Relaxed structures from a DFT study of the reaction GeH3C4H9(g) → GeH2C4H9* + H* (dissociative adsorption) at the two atoms of one dimer (bare Ge and bare Ge) on clean Ge(001)-2×1

They can include metastable forms and reference structures, such as a clean host or a free molecule. Learned potentials proposed many of the starting structures, and made any amorphous part.

A slab (C4Ge113H44), relaxed in r2SCAN+rVV10 with the first 64 atoms held:
161
Lattice="16.001 0 0 0 16.001 0 0 0 27.5" pbc="T T F"
H 2 0.829 6
H 6 0.829 6
H 10.001 0.829 6
H 14.001 0.829 6
H 2 3.171 6
H 6 3.171 6
H 10.001 3.171 6
H 14.001 3.171 6
H 2 4.829 6
H 6 4.829 6
H 10.001 4.829 6
H 14.001 4.829 6
H 2 7.171 6
H 6 7.171 6
H 10.001 7.171 6
H 14.001 7.171 6
H 2 8.83 6
H 6 8.83 6
H 10.001 8.83 6
H 14.001 8.83 6
H 2 11.172 6
H 6 11.172 6
H 10.001 11.172 6
H 14.001 11.172 6
H 2 12.83 6
H 6 12.83 6
H 10.001 12.83 6
H 14.001 12.83 6
H 2 15.172 6
H 6 15.172 6
H 10.001 15.172 6
H 14.001 15.172 6
Ge 2 2 7
Ge 6 2 7
Ge 10.001 2 7
Ge 14.001 2 7
Ge 2 6 7
Ge 6 6 7
Ge 10.001 6 7
Ge 14.001 6 7
Ge 2 10.001 7
Ge 6 10.001 7
Ge 10.001 10.001 7
Ge 14.001 10.001 7
Ge 2 14.001 7
Ge 6 14.001 7
Ge 10.001 14.001 7
Ge 14.001 14.001 7
Ge 0 2 8.414
Ge 4 2 8.414
Ge 8.001 2 8.414
Ge 12.001 2 8.414
Ge 0 6 8.414
Ge 4 6 8.414
Ge 8.001 6 8.414
Ge 12.001 6 8.414
Ge 0 10.001 8.414
Ge 4 10.001 8.414
Ge 8.001 10.001 8.414
Ge 12.001 10.001 8.414
Ge 0 14.001 8.414
Ge 4 14.001 8.414
Ge 8.001 14.001 8.414
Ge 12.001 14.001 8.414
Ge 4.065 0 9.824
Ge 7.989 0 9.824
Ge 12.065 -0.001 9.823
Ge 15.987 -0.001 9.824
Ge 4.014 4 9.825
Ge 7.942 4.001 9.825
Ge 12.016 3.998 9.821
Ge 15.936 4.001 9.823
Ge 4.064 8 9.824
Ge 7.988 8.001 9.824
Ge 12.061 8.001 9.823
Ge 15.985 8.001 9.824
Ge 4.013 12.001 9.825
Ge 7.94 12.001 9.826
Ge 12.012 12.003 9.823
Ge 15.934 12.002 9.823
Ge 2.032 -0.001 11.142
Ge 1.967 4 11.142
Ge 9.976 3.999 11.144
Ge 2.03 8.001 11.142
Ge 10.032 8.001 11.145
Ge 1.964 12.002 11.142
Ge 9.972 11.997 11.148
Ge 10.035 15.999 11.144
Ge 6.032 0 11.329
Ge 14.031 -0.001 11.329
Ge 5.972 4.004 11.329
Ge 13.969 4.001 11.328
Ge 6.031 8.001 11.33
Ge 14.028 8.001 11.328
Ge 5.97 12.001 11.33
Ge 13.965 12.001 11.329
Ge 1.999 1.999 12.53
Ge 10.006 1.997 12.533
Ge 1.997 6.002 12.531
Ge 9.997 5.995 12.525
Ge 1.99 10.002 12.53
Ge 9.989 10 12.535
Ge 1.999 14.001 12.534
Ge 10 14.001 12.534
Ge 6.001 2.002 12.787
Ge 14.002 2 12.787
Ge 6.004 6.002 12.795
Ge 13.988 6.001 12.789
Ge 5.998 10.001 12.791
Ge 13.98 10.001 12.788
Ge 6 14.001 12.793
Ge 13.995 14.001 12.792
Ge 3.91 1.88 14.118
Ge 11.918 1.862 14.129
Ge 0.087 2.133 14.127
Ge 8.089 2.12 14.122
Ge 0.079 5.868 14.121
Ge 8.111 5.871 14.101
Ge 3.909 6.141 14.123
Ge 11.902 6.147 14.127
Ge 3.906 9.886 14.119
Ge 11.897 9.855 14.135
Ge 0.07 10.138 14.12
Ge 8.094 10.128 14.11
Ge 0.084 13.875 14.127
Ge 8.086 13.865 14.132
Ge 3.913 14.141 14.131
Ge 11.909 14.126 14.133
Ge 0.987 0.004 14.914
Ge 3.016 4.011 14.917
Ge 11.026 4 14.89
Ge 0.961 8.006 14.899
Ge 3.008 12.013 14.914
Ge 11.003 11.992 14.906
Ge 8.987 15.994 14.919
Ge 8.919 8 15.043
Ge 3.378 0.016 15.74
Ge 0.62 4.005 15.745
Ge 8.649 3.995 15.706
Ge 3.346 8.017 15.719
Ge 0.616 12.003 15.737
Ge 8.618 11.987 15.733
Ge 11.379 15.998 15.744
Ge 11.384 7.997 15.781
H 6.237 5.85 16.527
H 8.028 8.091 16.7
H 5.217 3.63 16.872
C 6.137 6.127 17.582
H 5.237 6.744 17.667
C 4.951 3.945 17.887
H 3.981 4.454 17.851
Ge 7.679 7.235 18.01
H 8.939 6.435 18.309
H 6.978 4.338 18.418
H 4.835 3.046 18.495
C 6.022 4.875 18.456
H 7.456 8.326 19.051
C 5.721 5.236 19.907
H 4.776 5.781 19.979
H 6.502 5.868 20.34
H 5.642 4.341 20.526

A slab (C4Ge113H44), relaxed in r2SCAN+rVV10 with the first 64 atoms held:
161
Lattice="16.001 0 0 0 16.001 0 0 0 27.5" pbc="T T F"
H 2 0.829 6
H 6 0.829 6
H 10.001 0.829 6
H 14.001 0.829 6
H 2 3.171 6
H 6 3.171 6
H 10.001 3.171 6
H 14.001 3.171 6
H 2 4.829 6
H 6 4.829 6
H 10.001 4.829 6
H 14.001 4.829 6
H 2 7.171 6
H 6 7.171 6
H 10.001 7.171 6
H 14.001 7.171 6
H 2 8.83 6
H 6 8.83 6
H 10.001 8.83 6
H 14.001 8.83 6
H 2 11.172 6
H 6 11.172 6
H 10.001 11.172 6
H 14.001 11.172 6
H 2 12.83 6
H 6 12.83 6
H 10.001 12.83 6
H 14.001 12.83 6
H 2 15.172 6
H 6 15.172 6
H 10.001 15.172 6
H 14.001 15.172 6
Ge 2 2 7
Ge 6 2 7
Ge 10.001 2 7
Ge 14.001 2 7
Ge 2 6 7
Ge 6 6 7
Ge 10.001 6 7
Ge 14.001 6 7
Ge 2 10.001 7
Ge 6 10.001 7
Ge 10.001 10.001 7
Ge 14.001 10.001 7
Ge 2 14.001 7
Ge 6 14.001 7
Ge 10.001 14.001 7
Ge 14.001 14.001 7
Ge 0 2 8.414
Ge 4 2 8.414
Ge 8.001 2 8.414
Ge 12.001 2 8.414
Ge 0 6 8.414
Ge 4 6 8.414
Ge 8.001 6 8.414
Ge 12.001 6 8.414
Ge 0 10.001 8.414
Ge 4 10.001 8.414
Ge 8.001 10.001 8.414
Ge 12.001 10.001 8.414
Ge 0 14.001 8.414
Ge 4 14.001 8.414
Ge 8.001 14.001 8.414
Ge 12.001 14.001 8.414
Ge 4.066 0 9.823
Ge 7.99 0 9.824
Ge 12.065 0 9.822
Ge 15.988 0 9.825
Ge 4.014 4 9.825
Ge 7.94 4.001 9.826
Ge 12.013 3.998 9.822
Ge 15.934 4 9.823
Ge 4.064 8 9.824
Ge 7.988 8.001 9.824
Ge 12.059 8 9.823
Ge 15.984 8 9.824
Ge 4.013 12.001 9.825
Ge 7.94 12 9.825
Ge 12.014 12.003 9.821
Ge 15.935 12.001 9.823
Ge 10.035 0.001 11.143
Ge 1.966 3.998 11.142
Ge 9.973 4.001 11.146
Ge 2.03 7.998 11.14
Ge 10.03 7.999 11.148
Ge 1.965 11.999 11.142
Ge 9.975 11.999 11.145
Ge 2.035 15.999 11.144
Ge 6.033 0 11.329
Ge 14.031 0.001 11.329
Ge 5.971 4.004 11.331
Ge 13.966 4.001 11.329
Ge 6.031 8.001 11.33
Ge 14.026 8 11.327
Ge 5.97 12 11.33
Ge 13.967 12.001 11.328
Ge 1.999 1.998 12.533
Ge 10.003 1.998 12.534
Ge 1.992 5.998 12.531
Ge 9.987 5.995 12.531
Ge 1.991 9.997 12.529
Ge 9.991 10.004 12.53
Ge 1.999 13.998 12.533
Ge 10.003 14.002 12.53
Ge 6.001 2.002 12.788
Ge 13.995 2.001 12.789
Ge 6.002 6.003 12.797
Ge 13.98 6.001 12.79
Ge 5.997 10.001 12.792
Ge 13.984 10 12.786
Ge 6.002 14.001 12.791
Ge 13.999 14.002 12.789
Ge 3.914 1.872 14.127
Ge 11.911 1.874 14.134
Ge 0.082 2.127 14.125
Ge 8.086 2.133 14.126
Ge 0.071 5.864 14.119
Ge 8.102 5.88 14.114
Ge 3.909 6.128 14.124
Ge 11.894 6.145 14.131
Ge 3.904 9.87 14.119
Ge 11.901 9.859 14.13
Ge 0.073 10.13 14.12
Ge 8.097 10.141 14.103
Ge 0.085 13.871 14.128
Ge 8.091 13.877 14.125
Ge 3.915 14.131 14.128
Ge 11.914 14.136 14.128
Ge 0.985 0 14.914
Ge 8.987 0.006 14.916
Ge 3.01 4 14.913
Ge 11.004 4.007 14.905
Ge 0.961 7.996 14.901
Ge 3.011 12.001 14.909
Ge 11.016 12.001 14.893
Ge 8.924 8.016 15.033
Ge 3.376 0.001 15.739
Ge 11.378 0.001 15.743
Ge 0.617 3.999 15.736
Ge 8.621 4.004 15.729
Ge 3.346 7.999 15.721
Ge 0.62 11.996 15.736
Ge 8.637 12 15.72
Ge 11.384 8.005 15.778
H 8.103 8.236 16.707
H 5.969 9.716 16.761
H 6.244 6.661 17.135
H 4.765 10.815 17.424
C 5.691 10.283 17.656
Ge 7.386 7.376 17.847
H 6.474 11.026 17.834
H 8.462 6.41 18.32
H 4.73 8.647 18.638
C 5.508 9.385 18.873
C 6.797 8.635 19.215
H 7.616 9.335 19.405
H 4.105 10.717 19.856
H 6.671 8.036 20.123
C 5.043 10.203 20.076
H 5.787 10.96 20.336
H 4.885 9.571 20.952

A slab (C4Ge113H44), relaxed in r2SCAN+rVV10 with the first 64 atoms held:
161
Lattice="16.001 0 0 0 16.001 0 0 0 27.5" pbc="T T F"
H 2 0.829 6
H 6 0.829 6
H 10.001 0.829 6
H 14.001 0.829 6
H 2 3.171 6
H 6 3.171 6
H 10.001 3.171 6
H 14.001 3.171 6
H 2 4.829 6
H 6 4.829 6
H 10.001 4.829 6
H 14.001 4.829 6
H 2 7.171 6
H 6 7.171 6
H 10.001 7.171 6
H 14.001 7.171 6
H 2 8.83 6
H 6 8.83 6
H 10.001 8.83 6
H 14.001 8.83 6
H 2 11.172 6
H 6 11.172 6
H 10.001 11.172 6
H 14.001 11.172 6
H 2 12.83 6
H 6 12.83 6
H 10.001 12.83 6
H 14.001 12.83 6
H 2 15.172 6
H 6 15.172 6
H 10.001 15.172 6
H 14.001 15.172 6
Ge 2 2 7
Ge 6 2 7
Ge 10.001 2 7
Ge 14.001 2 7
Ge 2 6 7
Ge 6 6 7
Ge 10.001 6 7
Ge 14.001 6 7
Ge 2 10.001 7
Ge 6 10.001 7
Ge 10.001 10.001 7
Ge 14.001 10.001 7
Ge 2 14.001 7
Ge 6 14.001 7
Ge 10.001 14.001 7
Ge 14.001 14.001 7
Ge 0 2 8.414
Ge 4 2 8.414
Ge 8.001 2 8.414
Ge 12.001 2 8.414
Ge 0 6 8.414
Ge 4 6 8.414
Ge 8.001 6 8.414
Ge 12.001 6 8.414
Ge 0 10.001 8.414
Ge 4 10.001 8.414
Ge 8.001 10.001 8.414
Ge 12.001 10.001 8.414
Ge 0 14.001 8.414
Ge 4 14.001 8.414
Ge 8.001 14.001 8.414
Ge 12.001 14.001 8.414
Ge 4.066 0 9.824
Ge 7.989 0 9.824
Ge 12.065 0 9.823
Ge 15.989 0.001 9.825
Ge 4.012 3.999 9.824
Ge 7.939 4 9.825
Ge 12.014 3.997 9.821
Ge 15.933 4 9.823
Ge 4.064 8.001 9.824
Ge 7.988 8.001 9.824
Ge 12.061 8.001 9.822
Ge 15.986 8.001 9.824
Ge 4.014 12.001 9.824
Ge 7.941 12 9.826
Ge 12.015 12.002 9.821
Ge 15.937 12 9.824
Ge 2.034 -0.002 11.144
Ge 10.034 0.001 11.145
Ge 1.964 3.996 11.141
Ge 9.974 3.998 11.144
Ge 2.031 8 11.142
Ge 10.032 8.002 11.145
Ge 1.968 11.999 11.143
Ge 9.976 12.001 11.145
Ge 6.033 0 11.331
Ge 14.032 0.001 11.329
Ge 5.969 4.001 11.328
Ge 13.965 4.001 11.33
Ge 6.031 8.002 11.328
Ge 14.028 8 11.326
Ge 5.971 12 11.33
Ge 13.968 12 11.329
Ge 1.997 1.998 12.535
Ge 9.998 1.999 12.537
Ge 1.992 5.997 12.528
Ge 9.992 5.996 12.523
Ge 1.998 9.998 12.535
Ge 9.994 10.007 12.53
Ge 2.003 13.998 12.533
Ge 10.006 14.003 12.532
Ge 6 2.001 12.79
Ge 13.995 2.001 12.791
Ge 5.998 6.001 12.787
Ge 13.981 6.002 12.79
Ge 6 10.002 12.792
Ge 13.988 9.998 12.786
Ge 6.003 14 12.792
Ge 14.002 14.002 12.788
Ge 3.914 1.865 14.128
Ge 11.909 1.877 14.133
Ge 0.081 2.125 14.129
Ge 8.083 2.139 14.135
Ge 0.073 5.863 14.118
Ge 8.1 5.875 14.093
Ge 3.907 6.119 14.119
Ge 11.893 6.147 14.132
Ge 3.912 9.863 14.129
Ge 11.904 9.857 14.129
Ge 0.076 10.129 14.121
Ge 8.1 10.143 14.104
Ge 0.088 13.867 14.125
Ge 8.094 13.883 14.126
Ge 3.916 14.124 14.129
Ge 11.919 14.14 14.127
Ge 8.989 0.012 14.921
Ge 3.01 3.993 14.911
Ge 11.004 4.01 14.907
Ge 0.964 7.994 14.9
Ge 3.017 11.992 14.916
Ge 11.03 12.002 14.889
Ge 0.985 15.996 14.914
Ge 8.912 8.006 15.018
Ge 11.382 0.005 15.745
Ge 0.62 3.999 15.737
Ge 8.617 4.024 15.727
Ge 3.348 7.985 15.725
Ge 0.623 11.994 15.736
Ge 8.656 12.005 15.714
Ge 3.376 15.995 15.739
Ge 11.37 8.005 15.775
H 7.92 8.065 16.592
H 5.702 9.445 17.03
H 6.261 11.114 17.202
C 5.667 10.327 17.676
H 4.626 10.656 17.711
Ge 7.823 7.783 18.159
H 6.592 6.889 18.268
H 9.101 7.035 18.507
H 8.292 10.217 18.554
C 7.626 9.504 19.049
C 6.19 10.038 19.078
H 5.549 9.273 19.534
H 6.75 12.082 19.516
C 6.121 11.295 19.942
H 5.099 11.675 19.996
H 8.007 9.361 20.065
H 6.465 11.101 20.96
